Computed values

At the HSE06 on r²SCAN geometries level, an O atom (bonded to 2 In, 1 Ga and 1 Zn; to 1 In, 1 Ga and 1 Zn without the defect; 3.98 Å from the defect) at interstitial H (charge -1; as a hydroxyl; nearest metals In at 2.6 Å, Zn at 2.6 Å, Ga at 2.7 Å, In at 2.7 Å and In at 2.7 Å) in amorphous InGaZnO4 (remark: such values missed their lab check; a learned potential made the glass; metals trap two of the electrons, and in HSE06 such forms are almost never as stable as charge +1; the sign means little, as η is near 1) shows an electric quadrupole coupling constant C_Q of the O-17 nucleus of -2.75 MHz.